## P63/mmc Co(0001) on Pm-3m SrZrO3(100)
r2SCAN+rVV10 results
remark: this method failed a lab check: work of separation
work of separation: 1.37 J/m²